| Formula | Space group | Method | Computed band gap with spin-orbit coupling [eV] | measured |
|---|---|---|---|---|
| Sr3Pd2Au | Cmmm | r²SCAN | 0.00 | - |
| La<sub>3</sub>Sn<sub>4</sub>Bi intermetallic | No. 140 | r²SCAN | 0.00 | - |
| Ba2IrNSe | P4/mmm | HSE06 | 0.00 | - |
| titanium gallium antimonide Ti<sub>6</sub>GaSb | No. 38 | r²SCAN | 0.00 | - |
| Sr<sub>5</sub>Ir<sub>2</sub>Zn<sub>5</sub> intermetallic | No. 12 | r²SCAN | 0.00 | - |
| La<sub>3</sub>Ir<sub>4</sub>Zn<sub>7</sub> intermetallic | No. 12 | r²SCAN | 0.00 | - |
| CaRhIr<sub>2</sub>Ga<sub>4</sub> intermetallic | No. 166 | r²SCAN | 0.00 | - |
| rubidium thallium tantalum telluride RbTl<sub>2</sub>TaTe<sub>4</sub> | No. 23 | r2SCAN+rVV10 | 0.00 | - |
| sodium cobalt iridium sulfide Na<sub>4</sub>CoIr<sub>3</sub>S<sub>8</sub> | No. 166 | r²SCAN | 0.74 | - |
| Ac5TlAl5 | P-6m2 | r²SCAN | 0.00 | - |
| La<sub>2</sub>PtSn<sub>4</sub> intermetallic | No. 38 | r²SCAN | 0.00 | - |
| magnesium platinum telluride MgPtTe<sub>2</sub> | No. 71 | r2SCAN+rVV10 | 0.00 | - |
| Na<sub>2</sub>BaCd<sub>2</sub>Sn<sub>2</sub> intermetallic | No. 166 | r²SCAN | 0.00 | - |
| Ti<sub>6</sub>MnIr<sub>5</sub> intermetallic | No. 65 | r²SCAN | 0.00 | - |
| V<sub>3</sub>W<sub>2</sub>Mo<sub>3</sub> intermetallic | No. 71 | r²SCAN | 0.00 | - |
| barium iridium oxide BaIrO<sub>3</sub> | No. 186 | HSE06 | 0.00 | BaIrO3 (9R, C2/m): optical gap 0.15 eV (single crystal, approximate, gap opening below the 180 K magnetic transition) |